Calculations on H_i in α-quartz germanium dioxide (space group P3121) (defect charge +1, C1 point symmetry) with RPBE at r2SCAN's lattice yield a H-O bond distance at the defect site of 0.998 Å and a H···A distance (A = nearest acceptor faced by the defect H, here O) of 1.999 Å.

With HSE06 at r2SCAN's lattice, we obtain for H_i in antiferrodistortive strontium titanate (in the +1 charge state, C1 site symmetry (approximately C2v)) (remark: the perfect host has unstable modes in r2SCAN) a H-O bond distance at the defect site of 0.964 Å and a H···A distance (A = nearest acceptor faced by the defect H, here O) of 2.06 Å.

Calculations on the (H_i–H_i) defect complex in alpha-tin monoxide (defect charge +2, C1 point symmetry) with HSE06 at r2SCAN's lattice (remark: the structure may be metastable in r2SCAN) yield a shortest H–O bond length at the defect of 0.977 Å and a 2nd smallest bond length r(H–O) at the defect centre of 0.981 Å.

Calculations on the (H_i–Ca_Y) defect complex in cubic yttrium oxide (defect charge 0, C1 point symmetry) with RPBE at r2SCAN's lattice yield a H-O bond distance at the defect site of 0.990 Å and a H···A distance (A = nearest acceptor faced by the defect H, here O) of 1.955 Å.